At the DFT (PBEsol) level, LiCo2Si (space group Fm-3m) shows a density of states within about 0.2 eV of the Fermi level of 0.590 states/eV per atom, a mean Fermi velocity of 3.784 10⁵ m/s, a shear modulus (Hill average) of 126.6 GPa, a Young's modulus (Hill average) of 310.8 GPa, an elastic constant C11 of 333.7 GPa and an elastic constant C12 of 118.1 GPa.
According to r2SCAN meta-GGA, ZnSn2BeTe4 (space group C2/m) ((001)-plane biaxial strain: -1%) has a density of states within about 0.2 eV of the Fermi level of 0.257 states/eV per atom.
According to r²SCAN+rVV10, CoRu5W2 (space group Amm2) has a density of states within about 0.2 eV of the Fermi level of 0.832 states/eV per atom.
At the r2SCAN meta-GGA level, RuCo4Pd3 (space group Cm) shows a density of states within about 0.2 eV of the Fermi level of 0.743 states/eV per atom, a spin polarisation near the Fermi level of -50.34 % and a largest spin moment on one atom of 2.223 μB.